Simulation summary

gaseous RuCl2 by PBE0-D3(BJ) (remark: spin-orbit coupling is treated only roughly) => energy of the broken-symmetry triplet relative to the quintet 76.2 kJ/mol
gaseous MoF2 by ωB97M(2)//PBE0-D3(BJ) => energy of the broken-symmetry triplet relative to the quintet 65.4 kJ/mol
gaseous VF by PBE0-D3(BJ) => energy of the broken-symmetry triplet relative to the quintet 77.5 kJ/mol